Computed values

Task: estimate the MS0 result for Ti₂ZnN MAX phase (ε_[11̄00] = -1.2%, uniaxial).
Answer: calculated bandgap energy 0.0 eV

Task: estimate the LDA (VWN) result for RbScTe₂ (#194) (cell parameters taken from RbYTe₂).
Answer: calculated bandgap energy 1.0 eV

Q: What does r2SCAN give for zinc metagermanate (#15)?
A: The E_f is -1.7 eV atom⁻¹.

Task: estimate the PET-OMat-S (machine-learned potential) result for Zr₄PbGe (#74).
Answer: bulk modulus K 104 GPa

Task: estimate the PBEsol result for ScHfZnIn (#99).
Answer: elastic tensor component C13 89.93 GPa, elastic tensor component C33 107.5 GPa, elastic tensor component C44 70.97 GPa, isotropically averaged Drude plasma energy 2.837 eV, in-plane Drude plasma frequency 3.015 eV and Drude ħω_p (c-axis component) 2.445 eV

Task: estimate the PBEsol result for MgIr2Ga (P4/mmm) (-0.75% biaxial strain in the (100) plane).
Answer: D(E) averaged from about 0.2 eV below to about 0.2 eV above E_F 0.292 states/eV per atom, average electron speed at the Fermi level 8.328 10⁵ m/s, energy relative to the unstrained structure 1.981 meV/atom and direction-averaged in-plane stress σ_ip (positive for tension) -3.038 GPa

Q: What does optPBE-vdW give for Ti3O (Cmmm)?
A: The E_f is -1.5 eV atom⁻¹.

Q: What does LDA give for Sb₃GaS₃Se₃ (#146)?
A: The calculated E_g^dir is 1.073 eV.

Q: What does G0W0+BSE give for RbCsBr₂ (#166)?
A: The electron–hole binding energy of the lowest direct excitonic state is 1.025 eV, the optical gap (lowest bright exciton) is 5.998 eV and the real part of the complex refractive index at 589 nm with excitonic effects is 1.641.

Task: estimate the HISS result for RaAgSF (P4/nmm).
Answer: conduction-band effective mass 0.31 m₀

Task: estimate the PBEsol result for Li₂AuGe (#216).
Answer: resistivity ρ at 300 K 12 μΩ·cm

Task: estimate the r2SCAN+D3(BJ) result for TaZr₂ (#65) (cell parameters taken from TaNb₂).
Answer: calculated bandgap energy 0.0 eV